DFT results

Calculations on layered LiMoO₂ (11-20) in R-3m, no. 166 (5.5 Å slab) with PBEsol yield an electron affinity of 3.01 eV.
Calculations on the (100) surface plane of orthorhombic Ag₃PS₄ (silver orthothiophosphate) in Pmn2₁, no. 31 (11.3 Å slab) with PBE+D3(BJ) yield an ionization potential of 5.62 eV.
With PBE+D3(BJ), we obtain for a 2D slab of rhombohedral BVCGe in R3m, no. 160 (3-layer) a mean distance to the nearest neighbour of 1.955 Å, a height between the outermost atoms of 18.84 Å and a mean spacing of the layers of 7.302 Å.
With LDA, we obtain for tetragonal NaAgSc₂Te₄ in P4/mmm, no. 123 a density of states within about 0.4 eV of the Fermi level of 0.325 states/eV per atom.
With r2SCAN, we obtain for orthorhombic Au₄In₄SnSb₃ in Amm2, no. 38 (remark: doubtful) an energy of mixing from AuInSn and AuInSb in the Amm2 structure of 0.899 meV/atom.
With PBEsol+SOC, we obtain for B1 indium monoarsenide (001) (14.1 Å slab) a density of states within about 0.2 eV of the Fermi level of 0.589 states/eV per atom.
Calculations on trigonal HfZr₂S₆ (11-20) in P-3m1, no. 164 (9.4 Å slab) with HSE06 yield an ionization potential of 5.65 eV.
Calculations on the (100) surface plane of monoclinic ZrGeO₄ (zirconium orthogermanate) in C2/m, no. 12 (5.6 Å slab) with HSE06@PBE yield an electron affinity of 2.56 eV.
Calculations on the neutral V(Ga) defect (site 1 of 2) in orthorhombic ordered Sc₀.₅Ga₀.₅N in Imma, no. 74 (32-atom cell, chemical potentials of the pure elements) with LDA (remark: doubtful: it includes the strain energy of another functional's geometry) yield a formation energy of 5.72 eV.
With CHGNet 0.3.0 (machine-learned potential), we obtain for the (111) surface of Ru in Fm-3m (10.9 Å film) a surface energy of 1.64 J/m².
Calculations on monoclinic RbBSe₃ in P2₁/c, no. 14 with revPBE+D3(BJ) (remark: doubtful: it includes the strain energy of another functional's geometry) yield a formation energy of -0.53 eV per atom.
With PBE, we obtain for hexagonal lanthanum trichloride (0001) (8.8 Å slab) an electron affinity of 3.57 eV.
With PET-OMAD-S (machine-learned potential), we obtain for monoclinic ordered Hf₀.₈Zr₀.₂C in C2/m, no. 12 a bulk modulus of 223 GPa.
Calculations on the neutral V(Mg) defect in cubic ordered Mg₀.₅Cd₀.₅Ag in Fm-3m, no. 225 (32-atom cell, chemical potentials of the pure elements) with PBEsol yield a formation energy of 1.67 eV.
With PBEsol, we obtain for the neutral Hfᵢ defect in FeB-type hafnium monosilicide (32-atom supercell, Hf-rich conditions) a formation energy of 6.86 eV.
With HSE06@PBE, we obtain for 4H-zinc monosulfide (10-10) in P6₃mc, no. 186 (16.7 Å slab) a calculated smallest direct gap of 2.964 eV. In experiments on bulk ZnS (4H, P63mc), the band gap is 3.85 eV.